DFT results

Q: What does ωB97M-V/SMD//B3LYP-D4 give for the aqueous PO(OH)$_{2}$-OPO(OH)$_{2}$ + OH⁻ reaction (P–O cleavage, cluster model of phosphosilicate glass) (3 additional explicit water molecules, 1 M etchant, dissociative pathway) (remark: this method missed its lab check)?
A: The ΔE$_{elec}$ of the reactant complex vs. separated reactants is -203.2 kJ/mol, the electronic energy of the intermediate relative to the separated reactants (with the bond broken and nothing in its place) is -78.4 kJ/mol and the electronic energy of the post-reaction complex with respect to the separated reactants is -227.4 kJ/mol.

Task: estimate the ωB97M-V/SMD//B3LYP-D4 result for aqueous-phase silicon–nitrogen bond scission by F⁻ in silicon oxynitride modeled as the Si(OSiH$_{3}$)(NH$_{2}$)$_{2}$-NHSiH$_{3}$ cluster (3 extra explicit H2O, [etchant] = 1 M, associative pathway) (remark: this method missed its lab check).
Answer: ΔE$_{elec}$ of the reactant complex vs. separated reactants -45.1 kJ/mol, electronic energy of the first transition state (Si-F bond formation) relative to the separated reactants -22.7 kJ/mol, electronic energy of the first intermediate (adduct) relative to the separated reactants -54.9 kJ/mol, E$_{el}$(TS2, H transfer) − E$_{el}$(separated reactants) -7.1 kJ/mol, electronic energy of the second reaction intermediate (adduct) measured from the reactants at infinite separation -13.8 kJ/mol and electronic energy of TS3 (Si-N bond cleavage) relative to the separated reactants 6.3 kJ/mol

Q: What does ωB97M-V/SMD//B3LYP-D4 give for HF attack on a ZrF$_{3}$-OZr(OH)$_{3}$ cluster representing ZrO$_{2}$ with Zr–O bond rupture in aqueous medium (3 additional explicit H₂O, etchant at 1 mol L⁻¹, path starting with binding of the new group at the metal center) (remark: this method missed its lab check; includes the metal's uptake of water; the metal may hold too few waters; forms with a further bridge, which can be much lower, were left out)?
A: The ΔE$_{elec}$ of the reactant complex vs. separated reactants is -167.0 kJ/mol, the relative electronic energy of TS1 (Zr–F formation and H transfer, separated reactants set to zero) is -126.3 kJ/mol, the E$_{el}$(intermediate) − E$_{el}$(separated reactants) with the bond intact and a new non-H2O ligand on the metal is -218.6 kJ/mol, the electronic energy of the second transition state (Zr–O bond breaking) with respect to the isolated reactants is -160.3 kJ/mol and the electronic energy of the post-reaction complex with respect to the separated reactants is -169.7 kJ/mol.

Q: What does ωB97M-V/SMD//B3LYP-D4 give for the aqueous cleavage of the Si-H bond of SiH2(SiH3)-H (a cluster model of silicon) by OH⁻ (3 further explicit waters, etchant at 1 mol/L, associative path) (remark: this method missed its lab check)?
A: The ΔE$_{elec}$ of the reactant complex vs. separated reactants is -16.4 kJ/mol, the electronic energy of the first transition state (Si-O bond formation) relative to the separated reactants is -16.1 kJ/mol, the electronic energy of the first intermediate (adduct) relative to the separated reactants is -28.8 kJ/mol, the electronic energy of the second transition state (Si–H bond breaking) with respect to the isolated reactants is 7.6 kJ/mol, the INT2 electronic energy relative to infinitely separated reactants (bond broken, new substituent on the central atom) is 1.7 kJ/mol and the ΔE(TS3, H transfer) relative to isolated reactants is 4.7 kJ/mol.

Task: estimate the ωB97M-V/SMD//B3LYP-D4 result for the cleavage of the Ge-H bond in GeH(GeH$_{3}$)(OH)-H (Ge cluster model) by aqueous HF$_{2}$⁻ (direct mechanism with no adduct intermediate, 3 additional explicit waters, etchant concentration 1 mol/L) (remark: this method missed its lab check).
Answer: ΔE$_{elec}$ of the reactant complex vs. separated reactants -35.0 kJ/mol, electronic energy of the transition state relative to the separated reactants (Ge-F forms, Ge-H breaks and H transfer) 60.5 kJ/mol and electronic energy of the post-reaction complex with respect to the separated reactants -51.8 kJ/mol

Q: What does ωB97M-V/SMD//B3LYP-D4 give for HF$_{2}$⁻-mediated Si–O bond breaking with NH$_{4}$⁺ participation in the SiO$_{2}$ model compound Si(OSiH$_{3}$)F$_{2}$-OSiH$_{3}$ in water (associative mechanism, 3 additional explicit waters, preformed etchant complex at 1 mol/L) (remark: this method missed its lab check)?
A: The ΔE$_{elec}$ of the reactant complex vs. separated reactants is -40.2 kJ/mol, the electronic energy of the first transition state (Si-F bond formation) relative to the separated reactants is -42.1 kJ/mol, the electronic energy of the first intermediate (adduct) relative to the separated reactants is -70.2 kJ/mol, the electronic energy of the second transition state relative to the separated reactants (Si-F forms and 3 H transfers) is -44.4 kJ/mol, the electronic energy of the second reaction intermediate (adduct) measured from the reactants at infinite separation is -84.2 kJ/mol and the electronic energy of TS3 (Si-O bond cleavage) relative to the separated reactants is -64.9 kJ/mol.

Q: What does ωB97M-V/SMD//B3LYP-D4 give for the aqueous cleavage of the Si-Ge bond of Si(OSiH3)2(GeH3)-GeH3 (a cluster model of SiGe under its native oxide) by F⁻ (3 extra explicit H2O, [etchant] = 1 M, associative pathway) (remark: this method missed its lab check)?
A: The ΔE$_{elec}$ of the reactant complex vs. separated reactants is -30.9 kJ/mol, the electronic energy of the first transition state (Si-F bond formation) relative to the separated reactants is -45.8 kJ/mol, the electronic energy of the first intermediate (adduct) relative to the separated reactants is -57.4 kJ/mol, the electronic energy of the second transition state (Si–Ge bond breaking) with respect to the isolated reactants is -40.5 kJ/mol, the INT2 electronic energy relative to infinitely separated reactants (bond broken, new substituent on the central atom) is -54.9 kJ/mol and the relative electronic energy of TS3 (Si–O bond forming, separated reactants = 0) is -39.4 kJ/mol.

Q: What does ωB97M-V/SMD//B3LYP-D4 give for the aqueous cleavage of the Si-N bond of Si(OH)3-N(SiH3)2 (a cluster model of silicon nitride) by HF with H3PO4 (3 further explicit waters, etchant at 1 mol/L, its parts already together, associative path) (remark: this method missed its lab check)?
A: The ΔE$_{elec}$ of the reactant complex vs. separated reactants is -47.1 kJ/mol, the electronic energy of the first transition state (Si-F bond formation) relative to the separated reactants is -20.3 kJ/mol, the electronic energy of the first intermediate (adduct) relative to the separated reactants is -38.3 kJ/mol, the ΔE(TS2, 2 H transfers) relative to separated reactants is -32.4 kJ/mol, the electronic energy of the second reaction intermediate (adduct) measured from the reactants at infinite separation is -56.0 kJ/mol and the ΔE(TS3, H transfer) relative to isolated reactants is -30.1 kJ/mol.

Task: estimate the ωB97M-V/SMD//B3LYP-D4 result for Si-Si bond breaking by H2O with the aid of F⁻(aq) for silicon modeled as a Si(SiH$_{3}$)F$_{2}$-SiH$_{3}$ cluster (3 extra explicit H2O, [etchant] = 1 M, associative pathway) (remark: this method missed its lab check).
Answer: ΔE$_{elec}$ of the reactant complex vs. separated reactants -41.8 kJ/mol, electronic energy ΔE of transition state 1 (2 hydrogen transfers and Si–O bond formation) referenced to the free reactants -14.8 kJ/mol, electronic energy of the first intermediate (adduct) relative to the separated reactants -58.2 kJ/mol, E$_{elec}$ of the Si–Si cleavage transition state TS2 relative to the sum of the isolated reactant energies -2.7 kJ/mol, INT2 electronic energy relative to infinitely separated reactants (bond broken, new substituent on the central atom) -8.5 kJ/mol and ΔE(TS3, H transfer) relative to isolated reactants 0.2 kJ/mol

Q: What does ωB97M-V/SMD//B3LYP-D4 give for HCl attack in aqueous solution that breaks the Si–Si bond of the silicon model compound SiH$_{3}$-SiH$_{3}$ (extra explicit H2O: 3, etchant: 1 mol/L, preassociated, pathway: direct, no adduct) (remark: this method missed its lab check)?
A: The ΔE$_{elec}$ of the reactant complex vs. separated reactants is -17.9 kJ/mol and the electronic energy of the transition state relative to the separated reactants (Si-Cl forms, Si-Si breaks and H transfer) is 98.5 kJ/mol.

Task: estimate the ωB97M-V/SMD//B3LYP-D4 result for the aqueous reaction of HF$_{2}$⁻ and NH$_{4}$⁺ with Si(NH$_{2}$)$_{3}$-NH$_{2}$ (a model cluster for Si3N4) that breaks the Si–N bond (associative mechanism, 3 additional explicit waters, preformed etchant complex at 1 mol/L) (remark: this method missed its lab check).
Answer: ΔE$_{elec}$ of the reactant complex vs. separated reactants -65.7 kJ/mol, electronic energy of the first transition state (Si-F bond formation) relative to the separated reactants -49.7 kJ/mol, electronic energy of the first intermediate (adduct) relative to the separated reactants -104.4 kJ/mol, E$_{el}$(TS2, H transfer) − E$_{el}$(separated reactants) -83.5 kJ/mol, electronic energy of the second reaction intermediate (adduct) measured from the reactants at infinite separation -109.5 kJ/mol and electronic energy of TS3 (Si-N bond cleavage) relative to the separated reactants -56.9 kJ/mol

Task: estimate the ωB97M-V/SMD//B3LYP-D4 result for the aqueous cleavage of the B-O bond of [B(OH)3-OSiH3]⁻ (a cluster model of borosilicate glass) by HF with H3O⁺ (3 further explicit waters, etchant at 1 mol/L, its parts already together, dissociative path) (remark: this method missed its lab check).
Answer: ΔE$_{elec}$ of the reactant complex vs. separated reactants -103.5 kJ/mol, electronic energy of the first transition state relative to the separated reactants (B-O breaks) -75.8 kJ/mol, electronic energy of the intermediate relative to the separated reactants (with the bond broken and nothing in its place) -111.9 kJ/mol, electronic energy of the second transition state relative to the separated reactants (B-F forms and H transfer) -88.3 kJ/mol and electronic energy of the post-reaction complex with respect to the separated reactants -116.0 kJ/mol

Q: What does ωB97M-V/SMD//B3LYP-D4 give for cleavage of the Si–C bond in SiF$_{3}$-CH$_{3}$, a molecular model of low-k organosilicate glass, by the OH⁻ ion in water (1 further explicit water, etchant at 1 mol/L, associative path) (remark: this method missed its lab check; with so few waters the separated reactants lie too high, so the etchant seems too reactive)?
A: The ΔE$_{elec}$ of the reactant complex vs. separated reactants is -10.3 kJ/mol, the relative electronic energy of TS1 (Si–O formation and H transfer, separated reactants set to zero) is -9.5 kJ/mol, the electronic energy of the intermediate (IM, adduct) relative to the separated-reactant asymptote is -128.2 kJ/mol, the electronic energy of the second transition state relative to the separated reactants (Si-O forms, Si-C breaks and H transfer) is 14.9 kJ/mol and the electronic energy of the post-reaction complex with respect to the separated reactants is -229.4 kJ/mol.

Task: estimate the ωB97M-V/SMD//B3LYP-D4 result for the aqueous cleavage of the Si-O bond of Si(OSiH3)(OH)2-OH (a cluster model of SiO2) by HF with H3O⁺ (3 further explicit waters, etchant at 1 mol/L, its parts already together, associative path) (remark: this method missed its lab check).
Answer: ΔE$_{elec}$ of the reactant complex vs. separated reactants -37.4 kJ/mol, electronic energy ΔE of transition state 1 (3 hydrogen transfers and Si–F bond formation) referenced to the free reactants -10.5 kJ/mol, electronic energy of the intermediate (IM, adduct) relative to the separated-reactant asymptote -64.7 kJ/mol, electronic energy of the second transition state (Si–O bond breaking) with respect to the isolated reactants -52.4 kJ/mol and electronic energy of the post-reaction complex with respect to the separated reactants -77.6 kJ/mol

Task: estimate the ωB97M-V/SMD//B3LYP-D4 result for the aqueous-phase reaction of SiF$_{3}$-OH with water that breaks the Si–O bond (associative route in pure H₂O, 3 explicit waters in addition to the reactants) (remark: this method missed its lab check).
Answer: ΔE$_{elec}$ of the reactant complex vs. separated reactants -32.4 kJ/mol, electronic energy of the first transition state (Si-O bond formation) relative to the separated reactants -27.9 kJ/mol, electronic energy of the first intermediate (adduct) relative to the separated reactants -43.4 kJ/mol, E$_{el}$(TS2, H transfer) − E$_{el}$(separated reactants) -37.7 kJ/mol, electronic energy of the second reaction intermediate (adduct) measured from the reactants at infinite separation -52.7 kJ/mol and ΔE(TS3, H transfer) relative to isolated reactants -37.2 kJ/mol

Q: What does ωB97M-V/SMD//B3LYP-D4 give for the aqueous cleavage of the Si-N bond of SiF3-NHSiH3 (a cluster model of silicon nitride) by HF2⁻ (no further explicit waters, etchant at 1 mol/L, associative path) (remark: this method missed its lab check; with so few waters the separated reactants lie too high, so the etchant seems too reactive)?
A: The ΔE$_{elec}$ of the reactant complex vs. separated reactants is -24.0 kJ/mol, the electronic energy of the first transition state (Si-F bond formation) relative to the separated reactants is -23.1 kJ/mol, the electronic energy of the first intermediate (adduct) relative to the separated reactants is -84.9 kJ/mol, the electronic energy of the second transition state relative to the separated reactants (Si-F forms and H transfer) is -50.8 kJ/mol, the electronic energy of the second reaction intermediate (adduct) measured from the reactants at infinite separation is -169.2 kJ/mol and the electronic energy of the post-reaction complex with respect to the separated reactants is -125.3 kJ/mol.